Simulation summary

PET-MAD-S 1.6 (machine-learned potential) gives monoclinic Na<sub>3</sub>F<sub>2</sub>Cl (C2/c) a Hill-averaged shear modulus G<sub>H</sub> of 14.15 GPa, an isotropic Young's modulus in the Voigt–Reuss–Hill (VRH) scheme of 35.39 GPa, a largest normal-mode wavenumber at the simulation cell's Brillouin-zone center of 326.4 cm-1, a total-energy difference E − E(ordered Immm) of -1.414 meV/atom, a Poisson's ratio (Voigt–Reuss–Hill average) of 0.250 and a longitudinal sound velocity v<sub>l</sub> (polycrystalline) of 4.106 km/s.